DFT results

Task: estimate the BEEF-vdW result for Zn2ScPd3 (P4/mmm, No. 123).
Answer: formation energy -0.67 eV per atom

Q: What does GGA-PBEsol give for Ge3SeTe2 (Immm)?
A: The formation energy is -0.12 eV per atom.

Q: What does GGA-PBEsol give for L12 VPd3?
A: The formation energy is -0.25 eV per atom.

Q: What does mBEEF give for Sr2HfS4 (Pbam) (remark: doubtful: it includes the strain energy of another functional's geometry)?
A: The formation energy is -2.10 eV per atom.

Task: estimate the GGA-PBEsol result for Ca3MgIn16 (Pm, No. 6).
Answer: formation energy -0.16 eV per atom

Task: estimate the LDA result for BaHfAs2O8 (C2/m, No. 12) (remark: doubtful: it includes the strain energy of another functional's geometry).
Answer: formation energy -2.46 eV per atom

Q: What does GGA-PBE give for YMn6Sn4Ge2 (P6/mmm)?
A: The formation energy is -0.21 eV per atom.

Task: estimate the GGA-PBEsol result for Y3Si7 (Cmmm, No. 65).
Answer: formation energy -0.48 eV per atom